DFT results

the gas-phase abstraction Cu(dmap)2 + H → Cu(CH3N(CH3)CH2C(CH3)O)(dmap) + H2 (dmap: 1-dimethylamino-2-propoxide) was studied in ωB97X-D3(BJ), where its Hirshfeld charge on the Cu in the first product equals 0.27 e, its H-H distance (new bond in the second product) equals 0.76 Å and its H-H Mayer bond order (new bond in the second product) equals 1.00.